According to r2SCAN, Ca$_2$MnIr$_3$Ge$_4$ (P$\bar{4}$m2) (remark: metallic, and in good metals electrons carry most of the heat) has a ratio of bulk modulus to shear modulus of 3.45, a longitudinal wave speed c$_L$ of 4.32 km s⁻¹, a transverse acoustic velocity of 1.97 km s⁻¹, a mean sound velocity v$_m$ of 2.23 km s⁻¹, a Θ$_D$ of 252 K and a glass limit of κ$_{lat}$ of 0.67 W/(m K).